Simulation summary

Within r2SCAN meta-GGA, rhombohedral As1 Au1 Si1 (space group R3m) (uniaxial strain ∥ [11-20]: +3%, transverse dimensions constant) is found to have an energy difference ΔE with respect to the unstrained lattice of 6.666 meV/atom and a uniaxial normal stress (compression negative) of 3.039 GPa.
Within PET-OMat-S (machine-learned potential), CdZnTe2 (space group Pmm2) (+2% biaxial strain in the (001) plane) is found to have an energy difference ΔE with respect to the unstrained lattice of 3.549 meV/atom and a half-trace of the in-plane stress tensor (compression negative) of 0.857 GPa.
Within r2SCAN meta-GGA, Cd2HgSeTe2 (space group Cm) (+2.25% shear strain between [001] and [010]) is found to have an energy difference ΔE with respect to the unstrained lattice of 1.073 meV/atom and a shear stress of 0.461 GPa.
Within DFT (PBEsol), orthorhombic lanthanum scandium oxide (space group Pnma) (+0.8% (001) biaxial strain) is found to have an energy difference ΔE with respect to the unstrained lattice of 1.358 meV/atom and a half-trace of the in-plane stress tensor (compression negative) of 2.061 GPa.
Within r2SCAN meta-GGA, orthorhombic ordered Cd₀.₆Zn₀.₄Se₀.₄Te₀.₆ (space group Imm2) (-1% (010) biaxial strain) is found to have an energy difference ΔE with respect to the unstrained lattice of 1.486 meV/atom and a half-trace of the in-plane stress tensor (compression negative) of -0.803 GPa.
Within r2SCAN meta-GGA, trigonal Ca1 Mg2 P2 (space group P-3m1) (uniaxially strained by -2.4% along [0001]) is found to have an energy difference ΔE with respect to the unstrained lattice of 3.877 meV/atom and a uniaxial normal stress (compression negative) of -2.368 GPa.
half-Heusler HfPdSn (space group F-43m) (-2.4% (111) biaxial strain) was studied in PET-OMat-S (machine-learned potential), where its energy difference ΔE with respect to the unstrained lattice equals 17.71 meV/atom and its half-trace of the in-plane stress tensor (compression negative) equals -5.729 GPa.
rhombohedral ordered Cd₀.₄Zn₀.₆Se₀.₆Te₀.₄ (space group R3m) (+1% biaxial strain in (11-20), no Poisson relaxation) was studied in Stillinger-Weber (force field), where its energy difference ΔE with respect to the unstrained lattice equals 2.233 meV/atom and its half-trace of the in-plane stress tensor (compression negative) equals 1.301 GPa.
Within SG4, trigonal Ca1 Mg2 Sb2 (space group P-3m1) (uniaxially strained by +1% along [11-20]) is found to have an energy difference ΔE with respect to the unstrained lattice of 0.555 meV/atom and a uniaxial normal stress (compression negative) of 0.657 GPa.
Within r2SCAN meta-GGA, 6H-SiC (space group P63mc) (+0.5% biaxial strain in the (10-10) plane) is found to have an energy difference ΔE with respect to the unstrained lattice of 0.919 meV/atom and a half-trace of the in-plane stress tensor (compression negative) of 2.830 GPa.
orthorhombic ordered Ge₀.₅Si₀.₅O₂ (space group Cmmm) (-1% (001) biaxial strain) was studied in rigid-ion Morse (force field), where its energy difference ΔE with respect to the unstrained lattice equals 2.733 meV/atom and its half-trace of the in-plane stress tensor (compression negative) equals -5.053 GPa.
tetragonal In1 Rh2 Zn1 (space group P4/mmm) (+1% (110) biaxial strain) was studied in PET-OMat-S (machine-learned potential), where its energy difference ΔE with respect to the unstrained lattice equals 2.558 meV/atom and its half-trace of the in-plane stress tensor (compression negative) equals 2.615 GPa.
hexagonal Hf5 O6 Zr1 (space group P-6) ([1-100], [0001] shear strain component = +1.5%) was studied in SevenNet-0 (machine-learned potential), where its energy difference ΔE with respect to the unstrained lattice equals 0.806 meV/atom and its shear stress equals 1.374 GPa.
Within DFT (PBEsol), monoclinic Cu1 Ga2 Li1 S2 Se2 (space group C2) (-2.4% (010) biaxial strain) is found to have an energy difference ΔE with respect to the unstrained lattice of 5.537 meV/atom and a half-trace of the in-plane stress tensor (compression negative) of -1.865 GPa.
Within r2SCAN meta-GGA, monoclinic ordered In₀.₅Al₀.₂₅Ga₀.₂₅As₀.₅Sb₀.₅ (space group Pm) (-1.5% (001) biaxial strain) is found to have an energy difference ΔE with respect to the unstrained lattice of 4.720 meV/atom and a half-trace of the in-plane stress tensor (compression negative) of -1.784 GPa.
tetragonal B2 N1 P1 (space group P-4m2) (+3% biaxial strain in (110), no Poisson relaxation) was studied in mBEEF, where its energy difference ΔE with respect to the unstrained lattice equals 26.96 meV/atom and its half-trace of the in-plane stress tensor (compression negative) equals 16.52 GPa.
Within DFT (PBEsol), orthorhombic Au1 Cd1 Cs1 Se2 (space group Cmme) (-1.5% (001) biaxial strain) is found to have an energy difference ΔE with respect to the unstrained lattice of 1.082 meV/atom and a half-trace of the in-plane stress tensor (compression negative) of -0.397 GPa.
Within PET-MAD-S 1.6 (machine-learned potential), monoclinic As2 In2 K1 O1 Rb1 (space group Cm) ([010], [100] shear strain component = +0.75%) is found to have an energy difference ΔE with respect to the unstrained lattice of 0.091 meV/atom and a shear stress of 0.145 GPa.
Within PET-OMat-S+D3(BJ) (machine-learned potential), tetragonal H2 N1 Na1 (space group P-42₁m) (-1.5% (001) biaxial strain) is found to have an energy difference ΔE with respect to the unstrained lattice of 0.913 meV/atom and a half-trace of the in-plane stress tensor (compression negative) of -1.012 GPa.
Si2GeSn (space group Fmm2) (+1% uniaxial strain along [001]) was studied in r2SCAN meta-GGA, where its energy difference ΔE with respect to the unstrained lattice equals 0.694 meV/atom and its uniaxial normal stress (compression negative) equals 0.927 GPa.
Within PET-OMat-S (machine-learned potential), orthorhombic Al1 Co1 Ru1 (space group Cmcm) (-0.8% (001) biaxial strain) is found to have an energy difference ΔE with respect to the unstrained lattice of 1.940 meV/atom and a half-trace of the in-plane stress tensor (compression negative) of -3.023 GPa.
Si7Ge9 (space group P3m1) (+0.8% uniaxial strain along [0001]) was studied in DFT (PBEsol), where its energy difference ΔE with respect to the unstrained lattice equals 0.756 meV/atom and its uniaxial normal stress (compression negative) equals 1.407 GPa.
Within DFT (PBEsol), trigonal ordered Na₀.₅Li₀.₅TaS₂ (space group P-3m1) (-1.5% (0001) biaxial strain) is found to have an energy difference ΔE with respect to the unstrained lattice of 5.635 meV/atom and a half-trace of the in-plane stress tensor (compression negative) of -3.550 GPa.
monoclinic ordered In₀.₅Ga₀.₅As (space group Cm) (+0.75% (001) biaxial strain) was studied in DFT (PBEsol), where its energy difference ΔE with respect to the unstrained lattice equals 0.929 meV/atom and its half-trace of the in-plane stress tensor (compression negative) equals 0.775 GPa.
Within DFT-LDA, hexagonal Mg1 Mo1 N2 (space group P6₃/mmc) (+3% (0001) biaxial strain) is found to have an energy difference ΔE with respect to the unstrained lattice of 35.99 meV/atom and a half-trace of the in-plane stress tensor (compression negative) of 19.67 GPa.
Within rVV10, SnMgSe2 (space group P63mc) (+1.6% uniaxial strain along [1-100]) is found to have an energy difference ΔE with respect to the unstrained lattice of 0.725 meV/atom and a uniaxial normal stress (compression negative) of 0.492 GPa.
Pb3O4 (space group Pbam) (+1.5% biaxial strain in the (100) plane) was studied in r2SCAN meta-GGA, where its energy difference ΔE with respect to the unstrained lattice equals 3.534 meV/atom and its half-trace of the in-plane stress tensor (compression negative) equals 2.145 GPa.
Within r2SCAN meta-GGA, tetragonal ordered ZnS₀.₂₅Se₀.₅Te₀.₂₅ (space group I-42m) (uniaxially strained by -2% along [001]) is found to have an energy difference ΔE with respect to the unstrained lattice of 1.436 meV/atom and a uniaxial normal stress (compression negative) of -0.967 GPa.
Within r2SCAN meta-GGA, orthorhombic ordered Mg₀.₇₅Zn₀.₂₅O (space group Cmmm) (+3.6% (001) biaxial strain) is found to have an energy difference ΔE with respect to the unstrained lattice of 27.16 meV/atom and a half-trace of the in-plane stress tensor (compression negative) of 12.55 GPa.
rhombohedral lead hafnium oxide (space group R3m) (-1.5% (0001) biaxial strain) was studied in DFT (PBEsol), where its energy difference ΔE with respect to the unstrained lattice equals 5.921 meV/atom and its half-trace of the in-plane stress tensor (compression negative) equals -4.404 GPa.
chalcopyrite magnesium silicon arsenide ([001], [100] shear strain component = +3.6%) was studied in SevenNet-l3i5+D3(BJ) (machine-learned potential), where its energy difference ΔE with respect to the unstrained lattice equals 2.765 meV/atom and its shear stress equals 1.059 GPa.
tetragonal iron digermanide (space group I4/mcm) (+0.8% (110) biaxial strain) was studied in SevenNet-0 (machine-learned potential), where its energy difference ΔE with respect to the unstrained lattice equals 0.515 meV/atom and its half-trace of the in-plane stress tensor (compression negative) equals 0.641 GPa.